Relaxed structures from a DFT study of interstitial Pt in YAl3N4 (Cm)

They can include metastable forms and reference structures, such as a clean host or a free molecule. Learned potentials proposed many of the starting structures, and made any amorphous part.

A periodic cell (Al27N36PtY9), relaxed in DD-RSH-CAM with forces of up to 0.16 eV/Å left:
73
Lattice="0 -9.8123 0 9.1326 0 5.0285 -8.6343 -4.9061 5.0669" pbc="T T T"
Y 0.126 -6.571 0.073
N -0.015 -8.297 1.337
N -0.065 -4.843 1.316
N 0.097 -1.665 1.41
Al 1.688 -4.875 2.005
Al 1.807 -1.715 2.131
Al 1.594 -8.478 2.175
Pt 3.552 -7.109 2.157
Al -1.412 -8.228 2.513
Al -1.411 -4.903 2.526
Al -1.387 -1.677 2.511
N -1.317 -9.856 3.525
N 4.896 -8.168 3.485
N -1.25 -6.575 3.455
N -1.314 -3.296 3.548
N 4.724 -1.613 3.451
N 4.997 -4.771 3.573
N -4.669 -9.829 3.889
N -4.641 -6.551 3.949
N 1.23 -4.941 3.892
N -4.717 -3.261 3.926
N 1.159 -8.269 3.998
N 7.209 -6.518 4.025
N 1.238 -1.677 3.999
Al -5.66 -11.422 4.256
Al -5.521 -8.195 4.435
Al 0.31 -9.866 4.535
Al 0.355 -6.573 4.457
Al -5.552 -4.928 4.455
Al 0.345 -3.325 4.486
Al 6.333 -1.618 4.484
Al 6.417 -8.25 4.626
Al 6.478 -4.735 4.709
Y 3.191 -8.18 4.92
Y 3.243 -4.966 4.863
Y 3.195 -1.67 5.042
Y -2.812 -9.851 5.127
Y -8.554 -8.139 5.051
Y -2.725 -6.525 5.055
Y -2.83 -12.993 5.155
N -6.374 -11.226 5.981
N 3.382 -9.791 6.297
N 3.345 -6.557 6.287
N 3.363 -3.373 6.289
N -2.167 -11.405 6.418
N -2.549 -8.166 6.39
N -2.572 -4.882 6.389
N 0.189 -9.742 6.509
N 6.009 -8.194 6.543
N 0.095 -6.54 6.498
N -5.894 -5.024 6.545
N 0.185 -3.369 6.487
N 5.999 -1.655 6.5
N -5.837 -8.207 6.565
N 6.009 -4.9 6.595
Al -0.469 -11.458 7.117
Al 5.051 -9.82 7.097
Al -0.838 -8.162 7.137
Al 5.02 -6.549 7.11
Al -0.857 -4.909 7.126
Al 5.018 -3.299 7.123
Al 1.907 -9.758 7.406
Al 1.89 -6.552 7.434
Al 1.901 -3.374 7.407
Al -4.011 -4.907 7.531
Al -3.975 -8.156 7.556
Al -2.972 -11.309 8.013
N 1.833 -11.47 8.242
N 2.033 -8.174 8.434
N 2 -4.95 8.46
N -1.325 -8.081 9.042
N -1.4 -4.916 9.025
Y 0.513 -5.001 10.075

A periodic cell (Al27N36PtY9, charge -1, net moment 1 μB), relaxed in DD-RSH-CAM:
73
Lattice="0 -9.8123 0 9.1326 0 5.0285 -8.6343 -4.9061 5.0669" pbc="T T T"
N 0.224 -4.953 1.364
N 0.22 -1.631 1.369
N 0.051 -8.207 1.457
N 2.767 -6.606 2.437
Al 1.751 -4.918 2.418
N 2.778 -3.293 2.377
Al 1.744 -1.666 2.433
N 2.76 -9.82 2.511
Al -1.419 -8.189 2.543
Al 1.565 -8.249 2.522
Al -1.303 -4.926 2.475
Al -1.303 -1.636 2.482
Al 4.686 -9.801 2.659
Al 4.724 -6.584 2.658
Al 4.671 -3.283 2.663
Al -5.448 -8.137 3.324
N -1.28 -3.288 3.427
N -1.391 -9.845 3.522
N -1.384 -6.53 3.51
N -4.463 -3.238 3.513
N -4.63 -9.776 3.634
N 4.996 -8.19 3.594
N 4.971 -4.936 3.553
N 4.977 -1.637 3.555
Al -5.484 -11.456 3.716
N -4.627 -6.492 3.657
Al -5.481 -4.807 3.743
N 1.026 -11.451 4.197
N 1.051 -4.946 4.185
N 0.974 -8.194 4.268
Al 6.556 -8.183 4.541
Al 6.549 -4.931 4.481
Al 6.549 -1.623 4.484
Al 0.168 -9.841 4.63
Al 0.176 -6.544 4.617
Al 0.246 -3.292 4.569
Y 3.173 -8.176 4.795
Y 3.198 -4.936 4.832
Y 3.184 -1.6 4.812
Y -2.779 -13.087 5.059
Y -8.329 -11.518 5.081
Y -2.936 -9.835 5.102
Y -8.408 -8.195 5.067
Y -2.914 -6.542 5.101
Y -8.327 -4.879 5.082
Pt -5.581 -12.846 5.703
N 3.375 -9.772 6.23
N 3.388 -3.27 6.153
N 3.38 -6.59 6.251
N -2.588 -11.463 6.428
N -2.645 -8.191 6.416
N -2.623 -4.906 6.425
N 6.157 -4.906 6.39
N 6.159 -1.623 6.394
N 6.085 -8.168 6.474
N -0.063 -6.538 6.543
N -0.04 -3.283 6.503
N -0.055 -9.818 6.551
Al 5.199 -3.261 6.771
Al 5.177 -9.841 6.856
Al 5.183 -6.484 6.868
Al -0.885 -11.461 7.185
Al 1.737 -9.809 7.22
Al -0.927 -8.182 7.167
Al 1.731 -6.52 7.226
Al -0.908 -4.901 7.183
Al 1.772 -3.262 7.184
N 1.921 -11.437 8.126
N 1.931 -4.89 8.138
N 1.892 -8.162 8.2
N -1.176 -11.467 9.084
N -1.218 -8.184 9.062
N -1.175 -4.9 9.084

A periodic cell (Al27N36PtY9, charge -3, net moment 3 μB), relaxed in DD-RSH-CAM with forces of up to 0.19 eV/Å left:
73
Lattice="0 -9.8123 0 9.1326 0 5.0285 -8.6343 -4.9061 5.0669" pbc="T T T"
N 0.214 -8.155 1.088
N 0.19 -4.867 1.088
N 0.188 -1.606 1.086
Al 1.995 -8.138 1.733
Al 1.947 -4.856 1.778
Al 1.937 -1.589 1.791
Al -1.381 -8.143 2.121
Al -1.401 -4.845 2.116
Al -1.377 -1.59 2.145
Al 4.53 -3.261 2.512
N -1.286 -6.482 3.01
N -1.23 -9.766 3.082
N -1.261 -3.222 3.083
N 4.629 -8.178 3.42
N 1.455 -8.083 3.503
N 4.536 -4.916 3.504
N 4.544 -1.613 3.501
N 1.344 -4.821 3.551
N 1.333 -1.551 3.573
Al 0.432 -6.446 3.671
Al 0.48 -9.698 3.776
Al 0.437 -3.198 3.785
N -4.307 -9.791 4.043
N -4.324 -6.538 4.027
N -4.346 -3.256 4.017
N 6.957 -9.833 4.172
N 6.933 -6.541 4.192
N 6.901 -3.273 4.22
Al -5.229 -11.419 4.518
Al -5.225 -8.165 4.549
Al -5.227 -4.906 4.514
Al 6.162 -8.187 4.557
Al 6.105 -4.914 4.598
Al 6.115 -1.628 4.597
Y -2.37 -3.278 5.049
Y 2.988 -11.424 5.08
Y -2.319 -9.791 5.076
Y 3.14 -8.177 5.062
Y -2.325 -6.581 5.06
Y 2.974 -4.918 5.08
Pt 0.36 -7.849 5.594
N -5.664 -11.403 6.412
N -2.479 -11.447 6.436
N 3.363 -9.813 6.418
N -5.708 -8.138 6.446
N 3.381 -6.538 6.407
N -5.663 -4.888 6.411
N -2.481 -4.937 6.428
N 3.324 -3.266 6.383
N 5.92 -11.428 6.523
N -2.622 -8.196 6.495
N 5.92 -8.176 6.492
N 5.904 -4.878 6.515
Al 5.05 -3.249 7.143
Al 5.076 -9.801 7.168
Al 5.095 -6.525 7.16
Al -0.955 -11.482 7.508
Al -4.016 -11.431 7.531
Al -1.077 -8.244 7.546
Al -4.014 -4.912 7.525
Al -0.947 -4.921 7.482
N 0.11 -13.107 7.602
N 0.113 -6.585 7.628
Al 2.025 -13.074 7.722
N 0.079 -9.846 7.677
Al 2.011 -9.793 7.709
Al 2.067 -6.565 7.723
N 2.34 -11.436 8.602
N 2.35 -8.183 8.628
N 2.344 -4.911 8.593
Y 0.496 -11.407 9.809
Y 0.486 -8.143 9.797
Y 0.508 -4.87 9.803

A periodic cell (Al27N36PtY9, charge -3, net moment 1 μB), relaxed in DD-RSH-CAM with forces of up to 0.12 eV/Å left:
73
Lattice="0 -9.8123 0 9.1326 0 5.0285 -8.6343 -4.9061 5.0669" pbc="T T T"
N 0.203 -8.154 1.041
N 0.191 -4.88 1.1
N 0.194 -1.616 1.101
Al 2.029 -8.153 1.644
Al 1.926 -4.905 1.819
Al 1.929 -1.592 1.82
Al -1.382 -8.153 2.104
Al -1.365 -4.891 2.163
Al -1.365 -1.601 2.16
Al 4.498 -3.253 2.514
N -1.231 -9.773 3.059
N -1.231 -6.531 3.062
N -1.248 -3.245 3.105
N 4.656 -8.158 3.401
N 1.573 -8.149 3.367
N 4.548 -4.908 3.504
N 4.552 -1.596 3.5
N 1.302 -4.936 3.616
N 1.307 -1.554 3.616
Al 0.482 -9.629 3.772
Al 0.482 -6.672 3.77
Al 0.447 -3.244 3.824
N -4.318 -9.768 4.02
N -4.32 -6.543 4.024
N -4.358 -3.248 4.008
N 6.947 -9.807 4.175
N 6.944 -6.507 4.173
N 6.895 -3.252 4.266
Al -5.228 -11.394 4.497
Al -5.227 -4.916 4.498
Al -5.237 -8.158 4.563
Al 6.169 -8.158 4.552
Al 6.107 -4.905 4.622
Al 6.111 -1.597 4.619
Y 3.113 -8.161 5.005
Y -2.401 -3.256 5.043
Y 2.998 -11.419 5.074
Y -2.324 -9.74 5.053
Y -2.321 -6.583 5.054
Y 2.992 -4.895 5.078
Pt 0.286 -8.139 5.766
N -5.643 -11.394 6.374
N -2.462 -11.404 6.411
N 3.345 -9.783 6.389
N 3.35 -6.536 6.389
N -5.643 -4.916 6.376
N -2.459 -4.919 6.413
N 3.339 -3.251 6.387
N 5.92 -11.416 6.537
N -5.742 -8.157 6.477
N -2.657 -8.166 6.508
N 5.919 -8.156 6.48
N 5.92 -4.895 6.54
Al 5.069 -9.777 7.149
Al 5.063 -3.248 7.144
Al 5.071 -6.533 7.152
Al -4.009 -11.415 7.509
Al -0.952 -11.445 7.493
Al -4.008 -4.901 7.511
Al -0.949 -4.879 7.496
N 0.11 -13.065 7.599
N 0.084 -9.796 7.617
Al -1.153 -8.169 7.602
N 0.091 -6.52 7.619
Al 2.028 -13.063 7.717
Al 2.029 -9.763 7.708
Al 2.032 -6.551 7.708
N 2.343 -11.412 8.578
N 2.342 -8.158 8.633
N 2.346 -4.901 8.578
Y 0.503 -11.407 9.792
Y 0.494 -8.151 9.816
Y 0.509 -4.9 9.792

A periodic cell (Al27N36PtY9, charge -4), relaxed in DD-RSH-CAM with forces of up to 0.19 eV/Å left:
73
Lattice="0 -9.8123 0 9.1326 0 5.0285 -8.6343 -4.9061 5.0669" pbc="T T T"
Y 0.325 -6.498 0.198
N 2.241 -0.079 1.244
N -0.253 -8.25 1.298
N -0.128 -4.783 1.429
N -0.085 -1.772 1.37
Pt 2.664 -6.518 1.842
Al 1.603 -1.69 2.198
Al 1.34 -8.411 2.251
Al -1.588 -8.196 2.535
Al 1.395 -4.65 2.481
Al -1.495 -11.476 2.556
Al -1.537 -4.878 2.574
Al 4.657 -3.275 2.643
N 2.727 -3.202 2.723
N -4.673 -9.762 3.541
N -1.471 -9.82 3.52
N 5.076 -8.108 3.498
N -1.457 -6.569 3.531
N 4.991 -4.95 3.51
N -1.488 -3.252 3.586
N 4.951 -1.611 3.552
N -4.776 -3.41 3.706
N -4.718 -6.49 3.755
Al -5.384 -11.425 4.089
N 0.942 -11.386 4.057
N 0.956 -8.301 4.09
Al -5.577 -8.197 4.125
Al -5.693 -4.958 4.323
N 0.843 -4.845 4.254
Al 0.184 -6.58 4.516
Al 0.109 -9.845 4.64
Y 3.154 -8.108 4.633
Al 6.574 -8.049 4.647
Al 6.51 -4.91 4.575
Al 6.458 -1.758 4.623
Y 3.084 -4.888 4.68
Al 0.118 -3.187 4.665
Y 3.076 -1.7 4.735
Y -8.432 -8.222 5.009
Y -3.014 -9.853 5.11
Y -2.961 -6.544 5.145
Y -8.562 -5.008 5.1
Y -3.001 -13.032 5.18
N -4.447 -11.429 5.716
N 3.316 -9.772 5.998
N 3.288 -6.532 6.089
N 3.335 -3.298 6.13
N -2.076 -11.437 6.365
N -2.595 -8.181 6.447
N -2.364 -4.905 6.372
N 5.95 -8.131 6.457
N 0.062 -6.594 6.507
N 5.991 -4.92 6.473
N 5.991 -1.672 6.476
N 0.149 -9.767 6.592
N 0.224 -3.254 6.622
Al 4.986 -9.791 6.838
Al 4.94 -6.503 6.966
Al 4.984 -3.343 6.974
Al -0.638 -4.901 7.069
Al -0.86 -8.198 7.167
Al -0.554 -11.423 7.271
Al 1.949 -9.77 7.276
Al 1.852 -6.561 7.262
Al 1.974 -3.287 7.394
Al -3.439 -11.417 7.563
Al -3.078 -4.893 8.015
N 1.96 -8.152 8.186
N 2.01 -11.415 8.333
N 1.873 -4.957 8.312
N -1.407 -4.923 9.015
N -1.278 -8.191 9.062
N -1.144 -11.394 9.151

A periodic cell (Al27N36PtY9, charge +2, net moment 2 μB), relaxed in DD-RSH-CAM with forces of up to 0.21 eV/Å left:
73
Lattice="0 -9.8123 0 9.1326 0 5.0285 -8.6343 -4.9061 5.0669" pbc="T T T"
Y 0.014 -3.229 0.038
Y 0.039 -6.632 0.127
N 0.122 -4.908 1.322
N 0.156 -1.525 1.437
N 0.22 -8.379 1.583
Al 2.093 -8.113 2.013
Al 2.044 -1.693 1.99
Al 1.838 -4.879 2.071
Al -1.604 -1.759 2.307
Al -1.553 -8.113 2.366
Al -1.398 -4.893 2.425
Al 0.246 -9.959 2.866
N -1.563 -9.853 3.074
N 4.669 -8.16 3.402
N -1.255 -6.541 3.393
N -1.283 -3.255 3.4
N 4.612 -1.626 3.448
N 4.718 -4.902 3.479
N 1.236 -11.328 3.816
N 1.383 -7.976 3.815
N 7.148 -9.803 3.946
N 1.232 -4.804 3.923
N -4.556 -9.799 4.037
N -4.621 -6.517 3.978
N -4.644 -3.259 3.965
N 7.232 -6.566 4.058
N 7.174 -3.213 4.058
Al 6.279 -8.154 4.437
Al 0.35 -6.413 4.417
Al 0.33 -3.184 4.419
Al -5.483 -11.421 4.499
Al -5.472 -8.17 4.495
Al -5.518 -4.892 4.452
Al 6.315 -4.9 4.528
Al 6.223 -1.629 4.469
Y 3.157 -4.878 5.026
Y -2.732 -13.06 5.072
Y 3.108 -11.371 5.086
Y -2.554 -9.8 5.061
Y 3.324 -8.18 5.148
Y -2.704 -6.543 5.074
Pt 0.65 -9.158 5.225
N -2.536 -11.423 6.424
N -2.578 -8.17 6.435
N 5.906 -8.117 6.428
N 3.312 -6.495 6.39
N -2.568 -4.899 6.386
N 3.273 -3.243 6.363
N 5.881 -1.684 6.424
N 0.087 -13.042 6.525
N -5.787 -11.393 6.506
N 3.369 -9.81 6.507
N -5.79 -8.205 6.517
N 0.092 -6.534 6.526
N -5.773 -4.902 6.511
N 5.975 -4.886 6.518
N 0.046 -9.801 7.025
Al 5.004 -6.481 7.137
Al -0.887 -4.871 7.134
Al 4.963 -3.28 7.115
Al 5.095 -9.823 7.194
Al -0.88 -11.461 7.269
Al -0.946 -8.14 7.295
Al -4.007 -11.399 7.528
Al -4.032 -8.194 7.548
Al 1.872 -6.537 7.52
Al -4.011 -4.907 7.526
Al 1.856 -3.249 7.523
Al 1.927 -9.806 7.681
N 1.977 -4.893 8.505
N 2.001 -11.471 8.605
N 2.031 -8.129 8.578
Y 0.447 -4.901 10.025

A periodic cell (Al27N36PtY9, charge +4), relaxed in DD-RSH-CAM with forces of up to 0.12 eV/Å left:
73
Lattice="0 -9.8123 0 9.1326 0 5.0285 -8.6343 -4.9061 5.0669" pbc="T T T"
N -0.147 -1.654 1.203
N 0.138 -4.948 1.376
N 0.196 -8.161 1.508
Al 1.933 -4.858 1.907
Al 2.025 -8.291 1.979
Al 1.539 -1.667 1.965
Al -1.265 -4.865 2.543
Al -1.397 -1.649 2.531
Al -1.282 -8.21 2.575
Al -3.349 -6.507 2.603
N 5.028 -4.998 3.443
N -1.236 -9.826 3.514
N 4.962 -8.167 3.499
N -1.635 -6.543 3.531
N -1.243 -3.265 3.509
N 5.029 -1.677 3.507
N 1.373 -4.71 3.77
N 1.265 -1.659 3.836
N -4.624 -9.809 3.91
N 1.542 -8.46 3.872
N -4.711 -6.547 3.873
N -4.657 -3.301 3.865
Al -5.62 -8.22 4.169
Al -5.636 -4.882 4.176
Pt 1.392 -6.614 4.293
Al -5.469 -11.46 4.377
Al 0.391 -9.897 4.462
Al 0.369 -3.215 4.455
Al 6.561 -8.055 4.6
Al 6.516 -5.083 4.655
Y 3.256 -11.296 4.832
Y 3.375 -4.66 4.808
Al 6.586 -1.66 4.751
Y -8.488 -8.251 5.037
Y -8.485 -14.642 5.105
Y -8.421 -11.49 5.125
Y -2.746 -9.748 5.1
Y -2.775 -3.402 5.053
Y 3.798 -7.998 5.341
Al -1.506 -6.548 5.432
N 2.502 -6.348 5.781
Y -4.346 -6.572 6.133
N -6.131 -8.101 6.15
N -6.115 -5.036 6.165
N 3.411 -3.123 6.229
N -2.483 -11.503 6.327
N 3.441 -9.796 6.307
N -2.359 -7.986 6.309
N -2.382 -5.129 6.322
N 0.17 -9.876 6.443
N 0.175 -3.237 6.443
N -5.719 -11.474 6.455
N 6.034 -8.15 6.517
N 6.08 -4.916 6.549
N 6.061 -1.645 6.577
N -0.092 -6.547 6.723
Al -0.794 -11.471 7.103
Al 5.064 -3.253 7.083
Al 5.107 -9.893 7.152
Al -0.591 -8.28 7.161
Al -0.607 -4.816 7.173
Al 1.933 -3.189 7.348
Al 1.917 -9.863 7.357
Al 1.638 -6.499 7.38
Al -3.904 -11.494 7.486
Al -2.978 -8.255 8.015
Al -3.02 -4.882 8.029
N 1.919 -8.161 8.211
N 1.881 -4.869 8.265
N 2.049 -11.426 8.415
N -1.389 -14.661 9.03
N -1.183 -11.47 9.049
N -1.385 -8.275 9.026

A periodic cell (Al27N36PtY9, charge -1, net moment 1 μB), relaxed in DD-RSH-CAM:
73
Lattice="0 -9.8123 0 9.1326 0 5.0285 -8.6343 -4.9061 5.0669" pbc="T T T"
N 0.22 -8.153 1.158
N 0.196 -4.866 1.178
N 0.227 -1.758 1.278
Al 1.999 -8.126 1.822
Al 2.052 -4.862 1.772
Al 2.074 -1.534 1.843
Al -1.423 -8.147 2.147
Al -1.485 -4.846 2.144
Al -1.5 -1.586 2.176
N -1.31 -6.476 3.049
N -1.264 -9.77 3.078
N -1.317 -3.218 3.126
Al 0.487 -3.103 3.105
N 4.665 -8.195 3.425
Al 0.452 -6.342 3.473
N 4.544 -4.921 3.509
N 1.342 -4.715 3.519
N 4.583 -1.612 3.473
N 1.352 -8.049 3.623
N 1.371 -1.525 3.624
Al 0.429 -9.722 3.824
N -4.369 -9.805 4.033
N -4.343 -6.527 4.044
N -4.376 -3.269 4.024
N 7.046 -9.856 4.195
N 6.957 -6.55 4.192
N 6.93 -3.28 4.208
Al -5.263 -11.444 4.526
Al -5.241 -8.158 4.545
Al -5.258 -4.899 4.519
Al 6.201 -8.202 4.563
Al 6.109 -4.922 4.599
Al 6.136 -1.64 4.58
Y 3.042 -11.464 5.077
Y -2.392 -9.809 5.057
Y 3.192 -8.176 5.072
Y -2.36 -6.599 5.066
Y 2.944 -4.943 5.072
Y -2.414 -3.286 5.059
Pt 0.537 -7.46 5.58
N -2.471 -11.449 6.435
N 3.31 -9.822 6.409
N 3.402 -6.542 6.428
N -2.448 -4.947 6.429
N -5.66 -4.843 6.438
N 3.278 -3.312 6.399
N -5.658 -11.419 6.452
N 5.859 -11.437 6.505
N -2.567 -8.223 6.479
N 5.902 -8.186 6.491
N -5.667 -8.121 6.46
N 5.885 -4.879 6.514
Al 4.998 -3.271 7.146
Al 5.025 -9.803 7.165
Al 5.092 -6.526 7.169
N 0.094 -13.099 7.444
N 0.08 -6.626 7.429
Al -0.939 -11.467 7.497
Al -1.035 -8.29 7.519
Al -3.975 -4.908 7.525
Al -0.916 -4.912 7.488
Al -3.979 -11.439 7.553
Al -4.044 -8.181 7.583
Al 1.975 -13.1 7.727
N 0.098 -9.847 7.673
Al 2.001 -9.818 7.728
Al 2.082 -6.572 7.723
N 2.306 -11.466 8.624
N 2.325 -8.181 8.641
N 2.273 -4.938 8.642
Y 0.487 -8.195 9.816
Y 0.493 -11.412 9.851
Y 0.542 -4.946 9.975

A periodic cell (Al27N36PtY9, charge -2), relaxed in DD-RSH-CAM:
73
Lattice="0 -9.8123 0 9.1326 0 5.0285 -8.6343 -4.9061 5.0669" pbc="T T T"
N 0.252 -4.934 1.364
N 0.249 -1.594 1.364
N 0.053 -8.171 1.472
Al 1.765 -4.896 2.443
N 2.801 -3.262 2.371
Al 1.764 -1.629 2.441
Al -1.284 -4.907 2.471
Al -1.286 -1.619 2.472
N 2.789 -9.796 2.584
Al -1.414 -8.17 2.553
Al 1.553 -8.169 2.568
N 2.79 -6.54 2.589
Al 4.726 -9.776 2.665
Al 4.728 -6.565 2.664
Al 4.706 -3.264 2.661
Al -5.411 -8.157 3.378
N -4.362 -3.254 3.389
N -1.258 -3.263 3.43
N -1.367 -9.833 3.527
N -1.365 -6.505 3.524
N 5.02 -4.908 3.539
N 5.021 -1.62 3.539
N 5.035 -8.17 3.601
N -4.623 -9.819 3.662
N -4.617 -6.496 3.666
Al -5.452 -11.587 3.812
Al -5.451 -4.735 3.812
N 1.045 -11.43 4.197
N 1.047 -4.903 4.2
N 0.97 -8.167 4.303
Al 6.591 -4.925 4.473
Al 6.592 -1.595 4.474
Al 0.191 -9.827 4.643
Al 6.588 -8.167 4.552
Al 0.192 -6.506 4.641
Al 0.255 -3.261 4.581
Y 3.198 -8.166 4.782
Y 3.222 -4.954 4.802
Y 3.216 -1.573 4.794
Y -2.82 -13.076 5.028
Y -8.271 -11.507 5.079
Y -2.916 -9.823 5.103
Y -8.366 -8.169 5.076
Y -2.91 -6.518 5.104
Y -8.268 -4.835 5.079
Pt -5.643 -13.069 5.807
N 3.404 -3.26 6.091
N 3.406 -9.762 6.227
N 3.409 -6.58 6.238
N -2.587 -11.458 6.42
N -2.61 -8.172 6.407
N -2.589 -4.882 6.42
N 6.204 -4.918 6.361
N 6.203 -1.601 6.362
N 6.1 -8.166 6.491
N -0.013 -3.26 6.505
N -0.023 -9.812 6.563
N -0.026 -6.521 6.562
Al 5.232 -3.258 6.697
Al 5.186 -9.856 6.876
Al 5.191 -6.473 6.879
Al -0.87 -11.458 7.179
Al 1.79 -9.828 7.235
Al -0.89 -8.167 7.165
Al 1.786 -6.506 7.236
Al -0.871 -4.873 7.179
Al 1.816 -3.261 7.164
N 1.971 -11.454 8.124
N 1.971 -4.878 8.122
N 1.937 -8.166 8.209
N -1.136 -11.458 9.078
N -1.174 -8.166 9.061
N -1.135 -4.873 9.078

A periodic cell (Al27N36PtY9, charge -3, net moment 1 μB), relaxed in DD-RSH-CAM with forces of up to 0.13 eV/Å left:
73
Lattice="0 -9.8123 0 9.1326 0 5.0285 -8.6343 -4.9061 5.0669" pbc="T T T"
N 0.217 -4.941 1.361
N 0.215 -1.61 1.362
N 0.02 -8.181 1.46
Al 1.73 -4.897 2.441
Al 1.729 -1.649 2.441
Al -1.458 -8.181 2.535
Al -1.329 -4.923 2.462
Al -1.329 -1.626 2.463
N 2.764 -9.816 2.572
Al 1.526 -8.179 2.553
N 2.765 -6.541 2.574
N 2.786 -3.272 2.552
Al 4.708 -9.788 2.657
Al 4.709 -6.574 2.655
Al 4.705 -3.274 2.667
N -4.382 -3.269 3.385
N -1.297 -3.274 3.422
N -1.404 -9.836 3.522
N -1.404 -6.523 3.52
N 5.021 -4.925 3.525
N 5.02 -1.624 3.527
N -4.654 -9.868 3.633
N 5.017 -8.181 3.58
N -4.652 -6.481 3.635
Al -5.474 -11.604 3.791
Al -5.506 -8.175 3.837
Al -5.475 -4.747 3.79
N 0.993 -11.433 4.189
N 0.994 -4.921 4.189
N 0.938 -8.177 4.284
Al 6.568 -8.178 4.544
Al 6.578 -4.939 4.477
Al 6.578 -1.604 4.477
Al 0.156 -9.832 4.639
Al 0.157 -6.522 4.638
Al 0.22 -3.272 4.568
Y 3.19 -4.924 4.748
Y 3.184 -1.619 4.747
Y 3.17 -8.176 4.766
Y -2.846 -13.087 5.022
Y -8.281 -11.514 5.07
Y -2.962 -9.827 5.094
Y -8.356 -8.181 5.061
Y -2.959 -6.534 5.093
Y -8.279 -4.848 5.071
Pt -5.675 -13.083 5.789
N 3.369 -9.809 6.149
N 3.38 -3.271 6.093
N 3.369 -6.546 6.152
N -2.606 -11.464 6.406
N -2.618 -8.181 6.404
N -2.608 -4.898 6.407
N 6.172 -4.94 6.356
N 6.171 -1.604 6.356
N 6.069 -8.178 6.46
N -0.038 -3.271 6.495
N -0.037 -9.822 6.556
N -0.038 -6.533 6.555
Al 5.206 -3.271 6.689
Al 5.104 -9.834 6.865
Al 5.105 -6.521 6.867
Al -0.883 -11.461 7.168
Al 1.81 -9.823 7.209
Al -0.894 -8.177 7.162
Al 1.809 -6.532 7.209
Al -0.884 -4.893 7.169
Al 1.793 -3.272 7.154
N 1.947 -11.462 8.109
N 1.946 -4.893 8.109
N 1.929 -8.177 8.154
N -1.148 -11.471 9.068
N -1.186 -8.177 9.056
N -1.147 -4.882 9.069

A periodic cell (Al27N36PtY9, charge -4), relaxed in DD-RSH-CAM with forces of up to 0.15 eV/Å left:
73
Lattice="0 -9.8123 0 9.1326 0 5.0285 -8.6343 -4.9061 5.0669" pbc="T T T"
N 0.211 -4.942 1.374
N 0.211 -1.606 1.373
N 0.007 -8.178 1.456
Al 1.732 -4.885 2.446
Al 1.73 -1.655 2.449
Al -1.474 -8.18 2.539
Al 1.522 -8.174 2.541
Al -1.339 -4.928 2.469
Al -1.338 -1.619 2.47
N 2.767 -9.818 2.574
N 2.767 -6.536 2.575
Al 4.714 -9.792 2.66
Al 4.714 -6.569 2.657
N 2.784 -3.269 2.707
Al 4.708 -3.273 2.668
N -4.368 -3.273 3.387
N -1.3 -3.273 3.42
N -1.433 -9.83 3.537
N -1.433 -6.527 3.536
N 5.033 -4.927 3.528
N 5.031 -1.621 3.532
N -4.651 -9.914 3.574
N 5.026 -8.18 3.571
N -4.655 -6.446 3.579
Al -5.467 -11.607 3.758
Al -5.468 -4.75 3.757
Al -5.503 -8.184 4
N 0.971 -11.42 4.192
N 0.972 -4.931 4.19
N 0.922 -8.176 4.268
Al 6.577 -8.177 4.539
Al 6.595 -4.932 4.475
Al 6.594 -1.612 4.475
Al 0.135 -9.825 4.647
Al 0.136 -6.527 4.647
Al 0.218 -3.271 4.561
Y 3.161 -8.177 4.745
Y 3.182 -4.906 4.732
Y 3.176 -1.639 4.735
Y -2.838 -13.087 5.023
Y -8.263 -11.506 5.07
Y -3.033 -9.802 5.099
Y -8.313 -8.181 5.071
Y -3.03 -6.559 5.099
Y -8.265 -4.85 5.072
Pt -5.681 -13.087 5.769
N 3.365 -9.809 6.112
N 3.363 -6.544 6.113
N 3.385 -3.274 6.109
N 6.179 -4.938 6.346
N 6.18 -1.609 6.345
N -2.61 -11.452 6.398
N -2.582 -8.179 6.428
N 6.07 -8.179 6.441
N -2.611 -4.909 6.401
N -0.047 -3.272 6.488
N -0.019 -9.82 6.564
N -0.019 -6.535 6.562
Al 5.216 -3.273 6.688
Al 5.092 -9.836 6.846
Al 5.09 -6.524 6.849
Al -0.881 -11.449 7.161
Al 1.84 -9.808 7.211
Al -0.871 -8.177 7.17
Al 1.839 -6.548 7.211
Al -0.881 -4.905 7.161
Al 1.785 -3.274 7.151
N 1.944 -11.465 8.098
N 1.942 -4.892 8.1
N 1.954 -8.178 8.151
N -1.136 -11.47 9.063
N -1.161 -8.177 9.061
N -1.136 -4.883 9.064
